First-principles data

| crystal | case | theory | remark | result |
|---|---|---|---|---|
| Ga2O3 glass | one Kr atom, at one cell's bottleneck, in a ring of 5 Ga and 5 O atoms, centred 1.58 Å from the nearest atom of the undisturbed glass, closest contact Kr to Ga 2.58 Å | r2SCAN+rVV10 | not checked against measurements; a learned potential made the glass; bonds of the glass change; a lower path may be missing | barrier to permeation (highest point of the easiest path through the glass, relative to the free gas) 4.50 eV; barrier to diffusion (highest point of the easiest path through the glass, relative to the lowest site) 2.91 eV; zero-point correction to the barrier to permeation 0.02 eV |
| amorphous SiO_x network with stoichiometry x = 1.5 (represented by Si44O66) | one Ar atom, at one cell's bottleneck, in a ring of 7 Si and 5 O atoms, centred 1.96 Å from the nearest atom of the undisturbed glass, closest contact Ar to O 2.54 Å | rev-vdW-DF2 on r2SCAN+rVV10 geometries | not checked against measurements; the glass is a bond-switching model | barrier to permeation (highest point of the easiest path through the glass, relative to the free gas) 1.70 eV; barrier to diffusion (highest point of the easiest path through the glass, relative to the lowest site) 1.93 eV |
| amorphous GeS2 | one CH4 molecule, at one cell's bottleneck, centred 2.02 Å from the nearest atom of the undisturbed glass, closest contact H to S 2.69 Å | rev-vdW-DF2 on r2SCAN+rVV10 geometries | not checked against measurements; a learned potential made the glass; the top is approximate, as no saddle converged | barrier to permeation (highest point of the easiest path through the glass, relative to the free gas) 0.61 eV; barrier to diffusion (highest point of the easiest path through the glass, relative to the lowest site) 0.71 eV |
| ZnSnO3 glass | one H2 molecule, at one cell's bottleneck, centred 1.66 Å from the nearest atom of the undisturbed glass, closest contact H to O 1.68 Å | PBE0-D3(BJ) on r2SCAN+rVV10 geometries | not checked against measurements; a learned potential made the glass; for the intact gas, which may also react with the glass; the gas reacts beyond the saddle; the energy may include a settling of the glass; a lower path may be missing | barrier to permeation (highest point of the easiest path through the glass, relative to the free gas) 1.76 eV |
| Y2Si2O7 glass | one H2 molecule, at one cell's bottleneck, in a ring of 3 Y and 3 O atoms, centred 1.86 Å from the nearest atom of the undisturbed glass, closest contact H to O 1.86 Å | rev-vdW-DF2 on r2SCAN+rVV10 geometries | not checked against measurements; a learned potential made the glass; bonds of the glass change; a lower path may be missing | barrier to permeation (highest point of the easiest path through the glass, relative to the free gas) 1.52 eV; barrier to diffusion (highest point of the easiest path through the glass, relative to the lowest site) 1.56 eV |
| amorphous TiSi2O6 | one triplet O2 molecule, at one cell's bottleneck, in a ring of 3 Ti, 3 Si and 6 O atoms, centred 2.09 Å from the nearest atom of the undisturbed glass, closest contact O to O 2.54 Å | r2SCAN on r2SCAN+rVV10 geometries | not checked against measurements; a learned potential made the glass; the search can miss sites where the gas takes an electron or reacts | barrier to permeation (highest point of the easiest path through the glass, relative to the free gas) 1.00 eV; barrier to diffusion (highest point of the easiest path through the glass, relative to the lowest site) 1.11 eV |
| MgAl2O4 glass | one Kr atom, at one cell's bottleneck, centred 0.8 Å from the nearest atom of the undisturbed glass, closest contact Kr to Al 2.43 Å | r2SCAN on r2SCAN+rVV10 geometries | not checked against measurements; a learned potential made the glass; bonds of the glass change; a lower path may be missing | barrier to permeation (highest point of the easiest path through the glass, relative to the free gas) 6.15 eV; barrier to diffusion (highest point of the easiest path through the glass, relative to the lowest site) 3.06 eV |
| amorphous SiO2 containing one OH for every six silicon atoms (simulated as Si36O75H6) | one NO molecule, at one cell's bottleneck, centred 2.35 Å from the nearest atom of the undisturbed glass, closest contact N to O 2.58 Å | r2SCAN on r2SCAN+rVV10 geometries | not checked against measurements; the glass is a bond-switching model; the search can miss sites where the gas takes an electron or reacts | barrier to permeation (highest point of the easiest path through the glass, relative to the free gas) 0.31 eV; barrier to diffusion (highest point of the easiest path through the glass, relative to the lowest site) 0.48 eV |
| amorphous As2Se3 | one HF molecule, at one cell's bottleneck, centred 2.06 Å from the nearest atom of the undisturbed glass, closest contact H to Se 2.03 Å | PBE0-D3(BJ) on r2SCAN+rVV10 geometries | not checked against measurements; a learned potential made the glass; a lower path may be missing | barrier to permeation (highest point of the easiest path through the glass, relative to the free gas) 0.39 eV; barrier to diffusion (highest point of the easiest path through the glass, relative to the lowest site) 0.83 eV |
| amorphous SiOₓ with x = 1.75 (modelled as Si40O70) | one triplet O2 molecule, at one cell's bottleneck, in a ring of 7 Si and 7 O atoms, centred 1.9 Å from the nearest atom of the undisturbed glass, closest contact O to O 2.48 Å | PBE0-D3(BJ) on r2SCAN+rVV10 geometries | not checked against measurements; the glass is a bond-switching model; the search can miss sites where the gas takes an electron or reacts | barrier to permeation (highest point of the easiest path through the glass, relative to the free gas) 1.04 eV; barrier to diffusion (highest point of the easiest path through the glass, relative to the lowest site) 1.26 eV |
| ZrO2 glass | one triplet O2 molecule | PBE0-D3(BJ) on r2SCAN+rVV10 geometries | not checked against measurements; a learned potential made the glass; the search can miss sites where the gas takes an electron or reacts; for the intact gas, which may also react with the glass; in some cells the gas reacts beyond the saddle, or a lower path may be missing, or the gas is partly an ion, which semilocal DFT favours, or some of the gas's spin passes to the glass, or a structure isn't fully relaxed, or the top is approximate, as no saddle converged, or one of the path's saddles is unconfirmed, so the barrier may be too low | barrier to permeation (highest point of the easiest path through the glass, relative to the free gas, median over 5 cells) 4.43 eV; barrier to diffusion (highest point of the easiest path through the glass, relative to the lowest site, median over 5 cells) 3.32 eV |
| ZrSiO4 glass | one Ar atom, at one cell's bottleneck, in a ring of 3 Zr, 4 Si and 7 O atoms, centred 1.46 Å from the nearest atom of the undisturbed glass, closest contact Ar to O 2.47 Å | PBE0-D3(BJ) on r2SCAN+rVV10 geometries | not checked against measurements; a learned potential made the glass; bonds of the glass change | barrier to permeation (highest point of the easiest path through the glass, relative to the free gas) 2.93 eV; barrier to diffusion (highest point of the easiest path through the glass, relative to the lowest site) 3.00 eV |
| HfO2 glass | one triplet O2 molecule, at one cell's bottleneck, centred 1.52 Å from the nearest atom of the undisturbed glass, closest contact O to O 2.11 Å | PBE0-D3(BJ) on r2SCAN+rVV10 geometries | not checked against measurements; a learned potential made the glass; bonds of the glass change; the search can miss sites where the gas takes an electron or reacts; for the intact gas, which may also react with the glass; the gas only turns or shifts at the saddle; the gas is partly an ion, which semilocal DFT favours; some of the gas's spin passes to the glass; a lower path may be missing | barrier to permeation (highest point of the easiest path through the glass, relative to the free gas) 4.50 eV; barrier to diffusion (highest point of the easiest path through the glass, relative to the lowest site) 2.55 eV |
| Zr2Al2O7 glass | one Kr atom, at one cell's bottleneck, centred 1.89 Å from the nearest atom of the undisturbed glass, closest contact Kr to O 2.47 Å | r2SCAN+rVV10 | not checked against measurements; a learned potential made the glass; bonds of the glass change; a lower path may be missing | barrier to permeation (highest point of the easiest path through the glass, relative to the free gas) 6.13 eV; barrier to diffusion (highest point of the easiest path through the glass, relative to the lowest site) 4.47 eV; zero-point correction to the barrier to permeation 0.02 eV |
| GeO2 glass | one N2 molecule, at one cell's bottleneck, in a ring of 11 Ge and 11 O atoms, centred 1.72 Å from the nearest atom of the undisturbed glass, closest contact N to O 2.57 Å | PBE0-D3(BJ) on r2SCAN+rVV10 geometries | not checked against measurements; a learned potential made the glass; the top is approximate, as no saddle converged | barrier to permeation (highest point of the easiest path through the glass, relative to the free gas) 1.38 eV; barrier to diffusion (highest point of the easiest path through the glass, relative to the lowest site) 1.56 eV |
| Y2O3 glass | one H2 molecule, at one cell's bottleneck, in a ring of 3 Y and 3 O atoms, centred 1.81 Å from the nearest atom of the undisturbed glass, closest contact H to Y 2.10 Å | rev-vdW-DF2 on r2SCAN+rVV10 geometries | not checked against measurements; a learned potential made the glass; for the intact gas, which may also react with the glass | barrier to permeation (highest point of the easiest path through the glass, relative to the free gas) 1.59 eV; barrier to diffusion (highest point of the easiest path through the glass, relative to the lowest site) 1.45 eV |
| amorphous hydrogenated silicon carbide (a-SiC:H) containing 42 at.% hydrogen (Si40C44H60 model) | one HCl molecule, at one cell's bottleneck, in a ring of 9 Si and 9 C atoms, centred 1.63 Å from the nearest atom of the undisturbed glass, closest contact H to H 1.46 Å | r2SCAN on r2SCAN+rVV10 geometries | not checked against measurements; the glass is a bond-switching model; for the intact gas, which may also react with the glass | barrier to permeation (highest point of the easiest path through the glass, relative to the free gas) 2.44 eV; barrier to diffusion (highest point of the easiest path through the glass, relative to the lowest site) 2.69 eV |